- ordered Ge<sub>0.5</sub>Si<sub>2.5</sub>N<sub>4</sub> (I-4), (110)-plane biaxial strain: +1%: DFT (PBEsol) volume per atom 10.0 Å³/atom
- Cu<sub>4</sub>OS (P-43m), uniaxial strain ∥ [111]: +2%: DFT (PBEsol) frequency of the lowest Γ-point optical mode (negative values denote imaginary frequencies) -25.81 cm-1
- Zn<sub>2</sub>Sn<sub>2</sub>P<sub>3</sub>As (C2), +2% biaxial strain parallel to (010), zero out-of-plane strain: DFT (PBEsol) CBM effective mass 0.03 m_e
- BaRuO<sub>2</sub>S (P4/mmm): MACE-MPA-0 (machine-learned potential) volume per atom 16.9 Å³/atom
- Hf2TiN3 (I4/mmm): PET-OMat-S (machine-learned potential) volume per atom 11.1 Å³/atom
- SnSi<sub>2</sub>O<sub>6</sub> (C2/c), (100)-plane biaxial strain: +1%: SevenNet-0 (machine-learned potential) volume per atom 12.8 Å³/atom
- In4Al2N4AsP (Cm), +3% uniaxial strain along [010]: DFT (LDA) volume per atom 16.9 Å³/atom
- CaO, (001)-plane biaxial strain: +2%: r2SCAN+D3(BJ)-ATM static dielectric constant 15.5 [experiment: unstrained CaO (NaCl type, Fm-3m): static permittivity = 11.8]